Computed values

[r²SCAN] LaRhIr2B [P4/mmm]: ΔEf = -0.6 eV atom⁻¹
[r²SCAN] CeAuGe [P63/mmc]: Fermi-level DOS projected onto Ce 5d orbitals (per eV per Ce atom) = 0.34, Fermi-level DOS projected onto Ce 4f orbitals (per eV per Ce atom) = 0.11, Fermi-level DOS projected onto Au 5d orbitals (per eV per Au atom) = 0.020, Fermi-level DOS projected onto Ge 4s orbitals (per eV per Ge atom) = 0.003, Fermi-level DOS projected onto Ge 4p orbitals (per eV per Ge atom) = 0.060
[r²SCAN+rVV10] ZrTeS4 [Pmn21]: hole mass along the b-axis = 0.26 m₀, effective mass of holes in the a direction = 1.2 m₀, hole effective mass along the c axis = 6.0 m₀
[HSE06] Bi2TiO5 [Cmc21]: calculated electronic band gap = 3.9 eV